Computed values

InGaZnO₄ (amorphous), O atom (bonded to 2 In and 2 Ga; 3.82 Å from the defect) at interstitial H (charge +1; as a hydroxyl; nearest metals Zn at 2.2 Å, Zn at 2.4 Å, In at 2.5 Å, Ga at 2.7 Å and Ga at 2.8 Å) by DFT-r2SCAN (remark: not checked against measurements; a learned potential made the glass; without the cell's charged background, about 0.2 eV higher per unit of positive charge; with the core hole its sign may differ) -> initial-state O 1s core-level shift (CLS) from the mean O binding energy in the defect-free film 0.29 eV, O 1s binding energy shift in the initial-state approximation, relative to the same atom without the defect 0.14 eV